a-SiCN:H with 39 at.% H (modeled as Si<sub>36</sub>N<sub>22</sub>C<sub>28</sub>H<sub>54</sub>), reaction Si-C + H2O → Si-OH + H-C of one molecule with one Si-C bond, at a representative 1.85 Å Si–C bond, attacked Si coordinated by 1 H, 1 N and 2 C, leaving C by 1 H and 3 Si at 106°, 110° and 116° to the bond
functional: r2SCAN+rVV10
remark: this method missed its lab check on reaction energies; the glass is a bond-switching model
reaction free energy ΔG (T = 25 °C, p = 1 bar for each gas): 1.01 eV
reaction free energy ΔG (T = 400 °C, p = 1 bar for each gas): 1.64 eV
reaction free energy ΔG (T = 900 °C, p = 1 bar for each gas): 2.44 eV

amorphous SiC:H with a hydrogen content of 42 at.% (simulation cell Si<sub>40</sub>C<sub>44</sub>H<sub>60</sub>), reaction Si-CH3 + H2O → Si-OH + CH4 of one molecule with one Si-CH3 bond, at one 1.88 Å bond picked for a low transition state, with the attacked Si bonded to 2 C and 2 Si, and the leaving C to 3 H and 1 Si at angles of 108°, 109° and 114° to the bond
functional: r2SCAN+rVV10
remark: this method missed its lab check on reaction energies; the glass is a bond-switching model
ΔG of reaction with the byproduct outgassed at 25 °C, 1 bar per gas: -1.25 eV
ΔG of reaction with the byproduct outgassed at 400 °C, 1 bar per gas: -1.21 eV
ΔG of reaction with the byproduct outgassed at 900 °C, 1 bar per gas: -1.14 eV

carbon-doped oxide (SiCOH) with one CH3 for every three Si (amorphous Si<sub>30</sub>C<sub>10</sub>O<sub>55</sub>H<sub>30</sub> model), reaction Si-O + HF → Si-F + H-O of one molecule with one Si-O bond, at a typical Si–O–Si linkage of 132°, breaking bond 1.62 Å, target Si bonded to 4 O, leaving O to 2 Si
functional: r2SCAN+rVV10
remark: this method missed its lab check on reaction energies; the glass is a bond-switching model
reaction free energy ΔG (T = 25 °C, p = 1 bar for each gas): 0.30 eV
reaction free energy ΔG (T = 400 °C, p = 1 bar for each gas): 0.84 eV
reaction free energy ΔG (T = 900 °C, p = 1 bar for each gas): 1.52 eV

a-Si<sub>2</sub>N<sub>2</sub>O, reaction Si-O + NH3 → Si-NH2 + H-O of one molecule with one Si-O bond, attack on Si bonded to 3 O and 1 N, cleaving one 1.63 Å bond to O that bridges 2 Si at 122°, site chosen for low TS energy
functional: r2SCAN+rVV10
remark: this method missed its lab check on reaction energies; a learned potential made the glass; the attacked bond doesn't fully break
reaction free energy ΔG (T = 25 °C, p = 1 bar for each gas): 0.56 eV
reaction free energy ΔG (T = 400 °C, p = 1 bar for each gas): 1.18 eV
reaction free energy ΔG (T = 900 °C, p = 1 bar for each gas): 1.95 eV

hydrogenated amorphous silicon, with 10% H (modelled as H12Si108), reaction Si-H + H2 → Si-H + H2 of one molecule with one Si-H bond, at one 1.49 Å bond picked for a low transition state, with the attacked Si bonded to 2 H and 2 Si, and the leaving H to 1 Si
functional: r2SCAN+rVV10
remark: this method missed its lab check on reaction energies; a learned potential made the glass; some cells of the glass have a lower form; an exchange, so it measures only a rearrangement of the glass
ΔG of reaction with the byproduct outgassed at 25 °C, 1 bar per gas: 0.00 eV
ΔG of reaction with the byproduct outgassed at 400 °C, 1 bar per gas: 0.00 eV
ΔG of reaction with the byproduct outgassed at 900 °C, 1 bar per gas: 0.00 eV

C<sub>96</sub>H<sub>54</sub> model of a-C:H at 36 at% H, reaction C=C + H2O → C(OH)-CH of one molecule with one C=C bond, at one 1.33 Å bond picked as typical, with the attacked C bonded to 3 C, and the double bond's other C to 3 C at angles of 108° and 125° to the bond
functional: r2SCAN+rVV10
remark: this method missed its lab check on reaction energies; the glass is a bond-switching model
reaction free energy ΔG (T = 25 °C, p = 1 bar for each gas): 1.17 eV
reaction free energy ΔG (T = 400 °C, p = 1 bar for each gas): 1.83 eV
reaction free energy ΔG (T = 900 °C, p = 1 bar for each gas): 2.69 eV

P-doped amorphous SiO2 (PSG) with eight Si atoms for every P atom (simulation cell Si<sub>32</sub>P<sub>4</sub>O<sub>74</sub>), reaction P=O + HF → P(F)-OH of one molecule with one P=O bond, at one 1.46 Å bond picked as typical, with the attacked P bonded to 4 O, and the double bond's O to 1 P
functional: r2SCAN+rVV10
remark: this method missed its lab check on reaction energies; the glass is a bond-switching model
reaction free energy ΔG (T = 25 °C, p = 1 bar for each gas): 0.43 eV
reaction free energy ΔG (T = 400 °C, p = 1 bar for each gas): 1.02 eV
reaction free energy ΔG (T = 900 °C, p = 1 bar for each gas): 1.78 eV

a-Hf<sub>2</sub>Si<sub>2</sub>O<sub>5</sub>N<sub>2</sub>, reaction Hf-N + H2O → Hf-OH + H-N of one molecule with one Hf-N bond, at one 2.08 Å bond picked for a low transition state and for a low product, with the attacked Hf bonded to 3 N and 2 O, and the leaving N to 1 Si and 2 Hf at angles of 97° and 117° to the bond
functional: r2SCAN+rVV10
remark: this method missed its lab check on reaction energies; a learned potential made the glass; other bonds change too; the search is unsure in glasses with a metal; the attacked bond doesn't fully break
reaction free energy ΔG (T = 25 °C, p = 1 bar for each gas): -1.20 eV
reaction free energy ΔG (T = 400 °C, p = 1 bar for each gas): -0.54 eV
reaction free energy ΔG (T = 900 °C, p = 1 bar for each gas): 0.29 eV

amorphous SiBCN with 8 at.% H (Si<sub>28</sub>B<sub>24</sub>N<sub>54</sub>C<sub>8</sub>H<sub>10</sub> model), reaction B-N + H2 → B-H + H-N of one molecule with one B-N bond, single site chosen for low TS energy: bond length 1.46 Å, attacked B bound to 1 N and 2 C, leaving N bound to 1 B and 2 Si at 98° and 130° to the reacting bond
functional: r2SCAN+rVV10
remark: this method missed its lab check on reaction energies; the glass is a bond-switching model; this glass's gap and easiest reactions may be those of defects; the attacked bond doesn't fully break
reaction free energy ΔG (T = 25 °C, p = 1 bar for each gas): -0.02 eV
reaction free energy ΔG (T = 400 °C, p = 1 bar for each gas): 0.49 eV
reaction free energy ΔG (T = 900 °C, p = 1 bar for each gas): 1.20 eV

organosilicate glass (SiCOH) with 25% of its bridges as Si-CH<sub>2</sub>-Si (Si<sub>32</sub>C<sub>16</sub>O<sub>48</sub>H<sub>32</sub> model), reaction Si-O + H2 → Si-H + H-O of one molecule with one Si-O bond, at a typical Si–O–Si linkage of 128°, breaking bond 1.63 Å, target Si bonded to 4 O, leaving O to 2 Si
functional: r2SCAN+rVV10
remark: this method missed its lab check on reaction energies; the glass is a bond-switching model
reaction free energy ΔG (T = 25 °C, p = 1 bar for each gas): 2.43 eV
reaction free energy ΔG (T = 400 °C, p = 1 bar for each gas): 2.90 eV
reaction free energy ΔG (T = 900 °C, p = 1 bar for each gas): 3.53 eV

amorphous Si<sub>40</sub>O<sub>70</sub> cell representing SiOₓ at x = 1.75, reaction Si-O + H2O → Si-OH + H-O of one molecule with one Si-O bond, at a typical Si–O–Si linkage of 127°, breaking bond 1.62 Å, target Si bonded to 4 O, leaving O to 2 Si
functional: r2SCAN+rVV10
remark: this method missed its lab check on reaction energies; the glass is a bond-switching model
reaction free energy ΔG (T = 25 °C, p = 1 bar for each gas): 1.08 eV
reaction free energy ΔG (T = 400 °C, p = 1 bar for each gas): 1.69 eV
reaction free energy ΔG (T = 900 °C, p = 1 bar for each gas): 2.45 eV

OSG (SiCOH) with two methyl groups per three Si atoms (modeled as Si<sub>27</sub>C<sub>18</sub>O<sub>45</sub>H<sub>54</sub>), reaction Si-CH3 + H2S → Si-SH + CH4 of one molecule with one Si-CH3 bond, a single 1.84 Å bond, picked for its low product energy, between the attacked Si (bound to 3 O, 1 C) and the leaving C (bound to 3 H, 1 Si, angles to the bond 110°, 111°, 111°)
functional: r2SCAN+rVV10
remark: this method missed its lab check on reaction energies; the glass is a bond-switching model
ΔG of reaction with the byproduct outgassed at 25 °C, 1 bar per gas: -0.59 eV
ΔG of reaction with the byproduct outgassed at 400 °C, 1 bar per gas: -0.52 eV
ΔG of reaction with the byproduct outgassed at 900 °C, 1 bar per gas: -0.40 eV